We ran r2SCAN meta-GGA on LaYAlGe (Amm2, orthorhombic) and found that its theoretical E_gap is 0.00 eV.